First-principles data

Task: estimate the r²SCAN result for an O atom (bonded to 2 In and 2 Zn; 3.13 Å from the defect) at an O vacancy holding one H (charge +1; as H on metal; the missing O was bonded to 2 In and 1 Ga; nearest metals Ga at 1.7 Å, In at 2.2 Å, In at 2.3 Å, Zn at 2.7 Å and Zn at 3.5 Å) in amorphous phase of In-Ga-Zn-O with 4:2:3 cation stoichiometry (remark: not checked against measurements; a learned potential made the glass; without the cell's charged background, about 0.2 eV higher per unit of positive charge; with the core hole its sign may differ).
Answer: initial-state ΔBE(O 1s) vs. the O mean in the defect-free film -0.12 eV and initial-state O 1s core-level shift (CLS) from the same atom's binding energy in the pristine structure 0.21 eV

Q: What does PBEsol ΔSCF on r2SCAN+rVV10 geometries give for a Cl atom (bonded to In) of gaseous chlorodimethylindium (InMe2Cl) (free gas-phase molecule) (remark: its lab check passed, but lacked some of these elements)?
A: The Cl 2p3/2 ionization potential (IP, relative to vacuum, aligned to one experimental line) is 204.31 eV and the chemical shift ΔEb of the chlorine 2p3/2 binding energy relative to chlorine bonded to hydrogen in HCl vapour is -3.08 eV.

Q: What does harmonic transition-state theory on optB88-vdW//rev-vdW-DF2 give for H loss from cyclo[C(CCH3)CCCHCH]* to the surface, giving cyclo[C(CCH2)CCCHCH]* + H*, on Ni/Si-terminated NiSi(111) (remark: the same calculation in rev-vdW-DF2 missed its lab check on barriers)?
A: The log10(kf/s⁻¹) at 200 °C is 4.4, the log10(kf/s⁻¹) at 300 °C is 5.8, the log10(kf/s⁻¹) at 400 °C is 6.8 and the log10 of the reverse reaction rate per site in s⁻¹ at unit coverages and 300 °C is 4.9.

Task: estimate the rev-vdW-DF2//r2SCAN+rVV10 result for the reaction SiMe3(NMe2) → SiMe3* + NMe2* (SiMe3(NMe2) = (dimethylamino)trimethylsilane) on bare amorphous HfO2 (1.19 nm² cell) (remark: r2SCAN+rVV10 missed its lab check on barriers; a lower path may exist; one patch of a glass that a learned potential made).
Answer: energy barrier with respect to the adsorbed state 0.89 eV and transition-state energy referenced to the reactants at infinite separation -0.65 eV